Simulation summary

crystal, space group, case, method, result
MoPt4, I4/m, -1% biaxial strain in the (001) plane, DFT (r2SCAN), average DOS within approximately ±0.2 eV of the Fermi level 0.873 states/eV per atom; E_strain 3.726 meV/atom; avg. in-plane stress (+ = tension) -3.989 GPa
trigonal Zr₂Nb₂VN₅, P3m1, -, hybrid DFT (HSE06), average DOS within approximately ±0.2 eV of the Fermi level 0.279 states/eV per atom
hexagonal SrMgAl₄, P6/mmm, "+2% [11-20] uniaxial strain, lateral dimensions fixed", hybrid DFT (HSE06), average DOS within approximately ±0.2 eV of the Fermi level 0.401 states/eV per atom
orthorhombic ZrRhPdCu, Pmmm, keeping the ZrRhPdAu lattice, DFT (r2SCAN), average DOS within approximately ±0.2 eV of the Fermi level 0.293 states/eV per atom; mean Fermi velocity ⟨vF⟩ 3.106 10⁵ m/s
tetragonal V₂Sn, I4/mmm, biaxially strained by +1% in the (100) plane, WC, average DOS within approximately ±0.2 eV of the Fermi level 0.691 states/eV per atom; mean Fermi velocity ⟨vF⟩ 3.177 10⁵ m/s
TiIrGe, P-6m2, -1.5% uniaxial strain along [0001], r2SCAN+SOC, average DOS within approximately ±0.2 eV of the Fermi level 0.599 states/eV per atom; mean Fermi velocity ⟨vF⟩ 4.595 10⁵ m/s; E_strain 3.567 meV/atom; axial stress under uniaxial loading (tensile positive) -5.289 GPa
tetragonal V₂WSi₂, P4/mbm, -, rMS-RPBEl, average DOS within approximately ±0.2 eV of the Fermi level 0.723 states/eV per atom
tetragonal MgSc₃Pt₂, P4/mmm, -, r2SCAN+SOC, average DOS within approximately ±0.2 eV of the Fermi level 0.591 states/eV per atom
Mg3Zr2, R-3m, +3% biaxial strain in the (0001) plane, DFT (PBEsol), average DOS within approximately ±0.2 eV of the Fermi level 0.689 states/eV per atom; E_strain 13.67 meV/atom; avg. in-plane stress (+ = tension) 3.291 GPa
orthorhombic Sr₂IrSnN₂, Pmmm, -, r2SCAN+rVV10, average DOS within approximately ±0.2 eV of the Fermi level 0.235 states/eV per atom
tetragonal Ni₂B, I4/mcm, "+2.4% [001] uniaxial strain, lateral dimensions fixed", rev-vdW-DF2, average DOS within approximately ±0.2 eV of the Fermi level 0.599 states/eV per atom
tetragonal In₃NSb₂, I-4m2, -, DFT (r2SCAN), average DOS within approximately ±0.2 eV of the Fermi level 0.210 states/eV per atom
hexagonal HfScB₄, P6/mmm, -, WC, average DOS within approximately ±0.2 eV of the Fermi level 0.224 states/eV per atom
cubic ScAgZnAl, F-43m, -, TM, average DOS within approximately ±0.2 eV of the Fermi level 0.298 states/eV per atom; mean Fermi velocity ⟨vF⟩ 8.032 10⁵ m/s
tetragonal Ta₂MoIr, P4/mmm, keeping the Ta₂MoCo lattice, DFT (PBEsol), average DOS within approximately ±0.2 eV of the Fermi level 0.594 states/eV per atom; mean Fermi velocity ⟨vF⟩ 4.967 10⁵ m/s
Li2Hg2PSb, R3m, -0.5% uniaxial strain along [1-100], DFT (r2SCAN), average DOS within approximately ±0.2 eV of the Fermi level 0.064 states/eV per atom; E_strain 0.099 meV/atom; axial stress under uniaxial loading (tensile positive) -0.287 GPa
cubic Lu₃Zr, Pm-3m, keeping the Sc₃Zr lattice, hybrid DFT (HSE06), average DOS within approximately ±0.2 eV of the Fermi level 1.003 states/eV per atom; mean Fermi velocity ⟨vF⟩ 2.998 10⁵ m/s
cubic Lu₂PtPd, Fm-3m, -, OFR2, average DOS within approximately ±0.2 eV of the Fermi level 0.498 states/eV per atom
tetragonal LaCuAl₃, I4mm, keeping the LaAuAl₃ lattice, BLYP, average DOS within approximately ±0.2 eV of the Fermi level 0.334 states/eV per atom
cubic YScAgIn, F-43m, -, TPSS, average DOS within approximately ±0.2 eV of the Fermi level 0.952 states/eV per atom; mean Fermi velocity ⟨vF⟩ 2.210 10⁵ m/s
tetragonal Ca₂AuSb, P4/mmm, -, AM05, average DOS within approximately ±0.2 eV of the Fermi level 0.302 states/eV per atom; mean Fermi velocity ⟨vF⟩ 6.648 10⁵ m/s
tetragonal ScMo₂Al₄, I4/mmm, -, DFT (r2SCAN), average DOS within approximately ±0.2 eV of the Fermi level 0.458 states/eV per atom
tetragonal YZnGa₂, P4/mmm, -, hybrid DFT (HSE06), average DOS within approximately ±0.2 eV of the Fermi level 0.228 states/eV per atom; mean Fermi velocity ⟨vF⟩ 10.36 10⁵ m/s; Voigt–Reuss–Hill shear modulus 56.77 GPa; modulus of elasticity (Hill average) 135.2 GPa; elastic stiffness c11 136.9 GPa; elastic stiffness c12 38.46 GPa
tetragonal ordered Pd₄Te₀.₅S₀.₅, P-4, biaxially strained by -0.8% in the (001) plane, DFT (PBEsol), average DOS within approximately ±0.2 eV of the Fermi level 0.459 states/eV per atom; E_strain 0.905 meV/atom; avg. in-plane stress (+ = tension) -1.115 GPa
rhombohedral LaNiAl₄Ge₂, R-3m, biaxially strained by -1% in the (0001) plane, AM05, average DOS within approximately ±0.2 eV of the Fermi level 0.234 states/eV per atom
β-WP₂, -, biaxially strained by -1% in the (100) plane, hybrid DFT (HSE06), average DOS within approximately ±0.2 eV of the Fermi level 0.144 states/eV per atom; E_strain 4.435 meV/atom; avg. in-plane stress (+ = tension) -4.933 GPa
trigonal Ga₂Al₂N₃P, P3m1, biaxially strained by +1.6% in the (0001) plane, rev-vdW-DF2, average DOS within approximately ±0.2 eV of the Fermi level 0.046 states/eV per atom; E_strain 6.149 meV/atom; avg. in-plane stress (+ = tension) 4.591 GPa
Ti2MoS4Se2, P-6m2, -, r2SCAN+D3(BJ), average DOS within approximately ±0.2 eV of the Fermi level 0.392 states/eV per atom
tetragonal Zr₅Hg, P4/mmm, -, TPSS, average DOS within approximately ±0.2 eV of the Fermi level 1.135 states/eV per atom
tetragonal LaSc₂InN₄, P4/mmm, keeping the YSc₂InN₄ lattice, mTASK, average DOS within approximately ±0.2 eV of the Fermi level 0.060 states/eV per atom
tetragonal Zr₂TiAg, P4/mmm, keeping the Zr₂TiCu lattice, DFT (PBEsol), average DOS within approximately ±0.2 eV of the Fermi level 0.764 states/eV per atom
tetragonal TiPtPd₂, P4/mmm, keeping the HfPtPd₂ lattice, hybrid DFT (HSE06), average DOS within approximately ±0.2 eV of the Fermi level 0.259 states/eV per atom; mean Fermi velocity ⟨vF⟩ 3.361 10⁵ m/s